Computed values

| crystal | space group | system | method | remark | result |
|---|---|---|---|---|---|
| heavily cadmium-doped GaSb (F-43m, 1.1×10²¹ dopant atoms/cm³ on 6.25% of the gallium sites) | - | periodic array of neutral dopants, at the undoped r2SCAN+rVV10 lattice, no spin-orbit coupling | TASK on r2SCAN geometries | not checked against measurements | band velocity relative to the undoped band's (corrected for the array's band folding, at the Fermi surface) 0.98; spectral weight kept by the unfolded band (at the Fermi surface) 83 %; share of the band on Cd (at the Fermi surface) 3.9 %; share of the band on the replaced atom before doping (at the Fermi surface) 1.5 % |
| ordered In$_{0.5}$Al$_{0.5}$P | No. 115 | point defect Ga$_{\mathrm{In}}$ | HSE06 | - | only stable charge 0.00 e |
| otherwise H-terminated Si$_{0.25}$Ge$_{0.75}$(001)-(2×1) | - | band of the symmetric B-H stretch of BH2 bonded to two Si (one mode per cell) at the reacting site after the step B2H6(g) → BH3* + BH3(g) (at the two atoms of one dimer (bare Si and bare Si)), 2.5 nm² cell | rev-vdW-DF2 | the product may have lower forms | mean length of the stretching bonds 1.207 Å |
| surface step H$_2$* → 2 H* over mixed Ni/Si-terminated NiSi(111) carrying 6.9 Cl per nm² | - | 1.16 nm² cell | harmonic transition-state theory on RPBE//rev-vdW-DF2 | the layer rearranges into a higher form than its reference, and a lower one may exist; DFT didn't follow the whole path | log10 of the backward rate constant in s⁻¹ (300 °C, per site at unit coverages) 9.1 |
| AlOs | No. 221 | point defect Fe$_{\mathrm{Os}}$ | PBEsol on r2SCAN geometries | not checked against measurements | solution energy (against bulk Fe and bulk Os) 0.33 eV |
| bare β-Mo2N(001) | - | recoil ejection of Mo from the surface, kick along the outward normal to the Mo atom, which has 2 Mo-N bonds to the surface and lies 0.43 Å below the highest atom, 1.44 nm² cell at 0 K | r2SCAN molecular dynamics | not checked against measurements | outward kinetic energy left to the Mo once it has escaped (estimated after a recoil of 7.835 eV) 0.35 eV; outward kinetic energy left to the Mo once it has escaped (estimated after a recoil of 10.93 eV) 3.31 eV |
| fully passivated Si(100)-2×1 with one NH$_2$ on each dimer atom along one side of the row and one H on each along the other | - | band of the bend of SiH bonded to three Si (4 modes per cell) at the reacting site before the step N-H* + MoO2Cl2 → N-MoO2Cl* + HCl, 1.2 nm² cell | r2SCAN+rVV10 | not checked against measurements | infrared intensity (per cell, field normal to the surface) 0.6 km/mol |
| SiH2 adsorbed on Si-terminated IrSi(011) (axes b < a < c) precovered with 15.3 Si per nm² | - | 1.57 nm² cell | RPBE//rev-vdW-DF2 | the same calculation in rev-vdW-DF2 missed its lab check on clean surfaces; the surface itself rearranges; an adsorbed state may be short-lived; the layer is metastable | change in adsorption energy from the clean surface (positive if weaker) 0.51 eV |
| 4H-CSi | No. 186 | defect pair of vanadium on the Si site and Mg on the Si site, 4H polytype, charge 0, spin 1/2, on the hexagonal site of Si and the quasi-cubic site of Si, about C1 symmetry, nucleus: Si with 4 C at 1.85 to 1.89 Å, 1.85 Å from the atom with the most spin, the lower in isotropic coupling's size of 2 such | HSE06 | the isotropic part lacks core polarization | principal ²⁹Si hyperfine value (smallest in size) 24.3 MHz; principal ²⁹Si hyperfine value (middle in size) 24.5 MHz; principal ²⁹Si hyperfine value (largest in size) 25.6 MHz |
| Ge | No. 227 | Pb substituting for Ge at the Lomer dislocation, Burgers vector 1/2⟨110⟩, line along ⟨110⟩, glide plane (001), core structure: 5/7 ring, one defect per 16.1 Å of line | HSE06 on r2SCAN geometries | the same calculation in r2SCAN missed its lab check in Si; an electronic state is unsure; the crystal between the cell's cores is strongly sheared | binding energy to the dislocation (positive if they attract, Fermi level 0.05 eV above the valence band) 0.96 eV; binding energy to the dislocation (positive if they attract, Fermi level 0.14 eV above the valence band) 0.96 eV |
| cleavage of adsorbed Ni(CH$_2$CHCH$_2$)$_2$ to adsorbed Ni(CH$_2$CHCH$_2$)(CH$_2$CHCH) plus adsorbed H on Ni-terminated δ-Ni$_2$Si(100) (b < a < c) precovered to 22.9 Ni per nm² | - | 1.05 nm² cell | harmonic transition-state theory on optB88-vdW//rev-vdW-DF2 | the same calculation in rev-vdW-DF2 missed its lab check on clean surfaces' barriers; close to its periodic image, so may depend on the cell's size; an adsorbed state may be short-lived; the program warned about an electronic state; may be too fast, as any rise to the separated fragments isn't counted | log10 of the forward rate constant in s⁻¹ (200 °C) 8.4; log10 of the forward rate constant in s⁻¹ (300 °C) 9.2; log10 of the forward rate constant in s⁻¹ (400 °C) 9.7 |
| Cr_Mo–H_ad complex in free-standing monolayer 2H-MoTe$_2$ | - | - | r2SCAN+rVV10 | the same atoms are lower as another defect; not checked against measurements | binding energy (positive if they attract) (between neutral defects) 0.63 eV |
| HfZrO4 | Pc | S on O's site, polar orthorhombic phase, Hf and Zr in alternate (001) planes, charge +3, spin 1/2, on the O site with 2 Hf and 1 Zr at a mean 2.11 Å, about C1 symmetry, nucleus: S with 1 O at 1.64 Å, 1 Zr at 2.46 Å and 3 Hf at 2.51 to 3.03 Å, part of the defect and with the most spin | HSE06 | this charge is never the stable one; the isotropic part lacks core polarization | principal ³³S hyperfine value (smallest in size) 65.6 MHz; principal ³³S hyperfine value (middle in size) 69.6 MHz; principal ³³S hyperfine value (largest in size) 210 MHz |
| the reaction 1/2 [ScCl3]2(g) + 4 SiH3N(CH3)2(g) → ScSi(s) + 4 CH3NCH2(g) + 3 SiH3Cl(g) + 7/2 H2(g) | - | - | ωB97M(2) with measured sublimation enthalpies and rev-vdW-DF2's formation energy of the solid | the same calculation in ωB97M-V missed its lab check | reaction enthalpy at 298 K 6.70 eV |
| gaseous [MgF2]2 | - | name: magnesium difluoride dimer | CCSD(T)//ωB97X-D3(BJ) | - | vertical ionization energy 13.61 eV |
| hydroxylated m-HfO$_2$($\bar{1}$11) surface (OH coverage: 2.3 nm⁻² terminal, 2.3 nm⁻² bridging) | - | band of the antisymmetric Ga-C stretch of CH2 bonded to C and Ga (one mode per cell) at the reacting site after the step O-H* + GaEt3 → O-GaEt2* + C2H6, 1.3 nm² cell | rev-vdW-DF2 | the product may have lower forms | mean length of the stretching bonds 1.985 Å |
| TaN(001)/amorphous SiO$_2$/TaN(001) with an excess of 4.0 O atoms nm⁻² | - | Ta atom (bonded to 2 O at 1.93 to 2.30 Å and 4 N at 2.13 to 2.31 Å; bonded to the added O; in the electrode's outer plane) at O on N's site (in the electrode's outer plane) in a stack | LAK ΔSCF on r2SCAN geometries | atoms' shifts narrowly missed their lab check; one small model of the interface | core-level Ta 4f binding-energy shift (relative to the same atom without the defect) -0.23 eV |
| amorphous In-Zn oxide (In:Zn = 1:2) | - | O atom (neighbours Zn at 1.93 Å (which has 4 O), Zn at 1.96 Å (4 O), In at 2.16 Å (6 O), Zn at 2.28 Å (5 O); 3.98 Å from the defect) at an O vacancy (charge 0; the missing O was bonded to 1 In and 3 Zn; nearest metals Zn at 1.5 Å, Zn at 1.7 Å, Zn at 1.8 Å, In at 2.8 Å and In at 2.9 Å) | HSE06 on r2SCAN geometries | such values missed their lab check; a learned potential made the glass | quadrupole coupling C_Q of ¹⁷O 2.07 MHz; field-gradient asymmetry η 0.28 |
| elementary step MoOCl$_4$* → MoCl$_4$* + O* on CO-covered Mo(110) with 10.7 preadsorbed CO per nm² | - | 1.12 nm² cell | harmonic transition-state theory on optB88-vdW//rev-vdW-DF2 | the same calculation in rev-vdW-DF2 missed its lab check on clean surfaces' barriers; it may split as it lands; a ligand has nearly left the adsorbed molecule; the layer rearranges into a higher form than its reference, and a lower one may exist; only an estimate, as no saddle converged | log10 of the backward rate constant in s⁻¹ (300 °C, per site at unit coverages) -1.8 |
| NV | No. 187 | point defect Rh$_{\mathrm{V}}$ | PBEsol on r2SCAN geometries | not checked against measurements | solution energy (against bulk Rh and bulk V) 4.51 eV |
| hydroxyl-terminated beta-Ga$_2$O$_3$ (010) surface carrying 5.8 OH/nm² at terminal sites and 5.8 OH/nm² at bridging sites | - | Ga atom (in C2H5Ga; bonded to C, and to 4 O of the surface) of the adsorbed product of the step O-H* + O-GaEt2* → (O)2GaEt* + C2H6 (earlier: GaEt3 binds at O-H and loses Et as C2H6), coverage 0.73 per nm² | HSE06 ΔSCF on r2SCAN+rVV10 geometries | its lab check passed, but had no case like this; the product may have lower forms | core-level Ga 2p3/2 binding-energy shift (relative to the substrate's own line) -0.47 eV |
| (0001) surface of β-Si$_3$N$_4$ terminated by NH$_2$ (6.0 nm⁻²) and NH (6.0 nm⁻²) | - | etch step (*N)2(*NH)SiH + H2O(g) → (*N)2SiH(OH)···*NH2 (H2O adding across the Si-N back bond (to *NH)), 1.50 nm² cell | transition-state theory on rev-vdW-DF2//r2SCAN+rVV10 | r2SCAN+rVV10 missed its lab check on barriers | log10 of the rate constant of crossing the barrier in s⁻¹ (from the adsorbed state, 25 °C) -13.6; log10 of the rate constant of crossing the barrier in s⁻¹ (from the adsorbed state, 250 °C) -2.4 |
| an O vacancy near the interface of orthorhombic HfO2(100) on amorphous SiO2 | - | 5.7 Å into the amorphous SiO2 from interface 1, at a site bonded to 2 Si | HISS | one site in one model; includes a wider rearrangement of the stack; the same calculation in HSE06 missed its lab check | effective correlation energy U (charge +1) -1.25 eV |
| NNb | No. 187 | solute Mn atoms, rich limits set by the pure elements or spontaneous vacancies, ignoring other compounds | r2SCAN | this method missed its lab check; this route is in doubt | equilibrium activation energy of diffusion by N vacancies, from its most stable site (Nb-rich) 7.85 eV; equilibrium activation energy of diffusion by N vacancies, from its most stable site (N-rich) 15.82 eV |